First-principles data

| Compound | Symmetry | System | Theory | Calculated bandgap [eV] |
|---|---|---|---|---|
| hafnium iron oxide HfFe2O | Cmmm | up-up-down spin configuration | DFT-PBEsol | 0.00 |